interstitial carbon close to the interface of SiO2 with the (11-20) face of 4H-SiC, 0.9 Å into the amorphous SiO2 from interface 1, bonded to 1 C + 2 Si at charge +2, bonded to 1 C + 2 Si at charge -2 | TASK (remark: one site in one model; includes a wider rearrangement of the stack; the same calculation in HSE06 missed its lab check) | +1/0 CTL referenced to the 4H-SiC VBM 0.34 eV